DFT results

crystal & symmetry & system & experiment & functional & shear modulus [GPa] & Young's modulus [GPa] \\
\hline
rhombohedral Na$_2$TiTeO$_6$ & R3 & - & - & r²SCAN & 44 & 112 \\
tetragonal LaZrSn & I4/mmm & - & - & r²SCAN & 38 & 95 \\
Tl4Ca3O9 & C2/m & - & - & r²SCAN & 43.5 & 117 \\
ZrNb2Ge2 & P4/mbm & - & - & r²SCAN & 103 & 258 \\
tetragonal Zr$_2$PdAu$_3$Zn$_2$ & P4/nmm & - & - & PBE & 12 & 35 \\
LiYSe2 & R-3m & - & - & r²SCAN & 27 & 67 \\
cubic V$_3$Fe & Pm-3n & non-spin-polarized & - & r²SCAN & 97 & 255 \\
orthorhombic TiWB$_2$ & Pmc2$_1$ & - & - & r²SCAN & 238 & 561 \\
tetragonal CaEu$_2$BN$_3$ & P4/mmm & - & - & r²SCAN & 45 & 114 \\
MoSi2-type Ti2Pd & I4/mmm & - & - & PBE & 62 & 162 \\
hexagonal Zr$_6$CoTl$_2$ & P-62m & - & - & r²SCAN & 49 & 127 \\
NiPd3 & R-3m & - & - & r²SCAN & 69 & 184 \\
tetragonal TbSF & P4/nmm & - & - & PBE & 55 & 140 \\
triclinic TlAlSi$_2$S$_6$ & P1 & - & - & r2SCAN+rVV10 & 21 & 51 \\
hexagonal HfNiGa & P-62m & - & - & r²SCAN & 92.6 & 234 \\
LiNbO3-type LiTaO$_3$ & - & - & shear modulus = 92.02 GPa (trigonal, 298 K, Hill average of single-crystal elastic constants), Young's modulus = 200 GPa (approximate value) & r²SCAN & 92.8 & 226 \\
rhombohedral Pr$_4$CoIr$_3$O$_{14}$ & R-3m & non-spin-polarized & - & r2SCAN+U & 80.5 & 213 \\
hexagonal ScTe & P6$_3$/mmc & non-spin-polarized & - & r²SCAN & 40 & 100 \\
CsAuThTe3 & Cmcm & - & - & r2SCAN+rVV10 & 15 & 38 \\
rhombohedral NeTl$_2$Ca$_3$O$_4$ & R-3m & - & - & r2SCAN+rVV10 & 18 & 46 \\
orthorhombic Th$_2$ReC$_3$ & Immm & - & - & r²SCAN & 95 & 245 \\
PbSb2Te4 & R-3m & - & - & r2SCAN+rVV10 & 22 & 54 \\
hexagonal Hf$_5$C$_4$S & P6$_3$/mmc & - & - & PBE & 145.4 & 352 \\
cubic TaRe & Pm-3m & non-spin-polarized & - & r²SCAN & 160 & 407 \\